Simulation summary

Pd6CsB2 (space group P-31m) by DFT-r2SCAN => ΔH_f -0.10 eV atom⁻¹
In5CoY (space group P4/mmm) by DFT-r2SCAN => phonon-limited electrical resistivity at 300 K in the lowest-resistivity direction 11.61 μΩ·cm, maximum-to-minimum directional resistivity ratio 1.87, ρ_ph(77 K) from Ziman's formula with r2SCAN 2.50 μΩ·cm, temperature coefficient of the phonon-limited resistivity at 300 K in r2SCAN 0.35 % per K, electron transport lifetime τ_tr at 300 K (Drude model, r2SCAN) 18.8 fs, unscreened plasma frequency ω_p from the r²SCAN functional 4.35 eV
cadmium silicon diphosphide (space group I-42d) by r²SCAN+rVV10 => mass density 4.00 g/cc, signed distance to the hull of all other phases (positive above) -121 meV per atom, cohesion energy 3.60 eV atom⁻¹ [lab value: density = 4 g/cm³ (chalcopyrite)]
thallium trichlorostannate (space group R3c) by DFT-r2SCAN => calculated energy band gap 2.31 eV